Calculated properties

compound & symmetry & functional & shear modulus [GPa] & Young's modulus [GPa] \\
\hline
Ir$_{2}$MoO$_{6}$ (iridium molybdenum oxide) & P4$_{2}$/mnm, #136 & r²SCAN+U & 101 & 271 \\